Crystal, Symmetry, System, Functional, Remark, EA [eV], experiment
(001)-oriented In2WO6 surface, "P42/mnm, No. 136", 14.5 Å film, WC, -, 3.53, -
(100)-oriented ordered Ba0.5Sr0.5F2 surface, "P4/nmm, No. 129", 6.3 Å film, DFT (r2SCAN), -, 0.47, -
MgSnAs2, -, "film with its surfaces parallel to the (11-20) planes, about 9 Å thick (on the ordered crystal's own axes), with Bi for the outermost As", DFT (PBE), -, 4.34, -
KAlF4, -, "(100) film, about 7 Å thick (on the ordered crystal's own axes)", HSEsol, -, 2.23, -
monoclinic germanium monophosphide, -, "freestanding sheet, 1 layer", r2SCAN+D3(BJ), -, 3.92, -
rutile SnO2, P42/mnm, "(110) surface, 13.5 Å film", DFT (r2SCAN), -, 6.62, SnO2 (P42/mnm): electron affinity 4.8 eV
(10-10)-oriented WZ indium monophosphide surface, -, 7.3 Å film, HSE06@PBE, -, 3.83, InP (F-43m): electron affinity 4.4 eV (300 K)
(11-20)-oriented R8 germanium surface, "R-3, No. 148", "12.5 Å film, hydrogen-capped", DFT (PBE), -, 4.10, -
stishovite (silicon(IV) oxide), -, "(001) facet, 8.1 Å film", DFT (r2SCAN), -, 3.66, SiO2 (amorphous): electron affinity 0.9 eV (298 K)
(110)-oriented aluminum orthotantalate surface, "C2/m, No. 12", 10.9 Å film, DFT (PBE), -, 3.21, -
BiSbSeTe2, R3m, "sheet, 2 layers", optB88-vdW, doubtful, 4.38, -
(001)-oriented diamond cubic elemental silicon surface, "Fd-3m, No. 227", "12.3 Å film, hydrogen-capped", DFT (PBE), -, 3.87, -
(0001)-oriented GaAlO3 surface, "R-3, No. 148", 4.5 Å film, WC, -, 3.21, -
(0001)-oriented beta-trigermanium tetranitride surface, "P63/m, No. 176", 7.7 Å film, DFT (PBE), -, 5.05, -
(10-10)-oriented lithium gallium disulfide surface, "P-3m1, No. 164", 12.2 Å film, PW91, -, 4.86, -
WMo2S6, Cm, "sheet, 1 layer", optB88-vdW, -, 4.42, -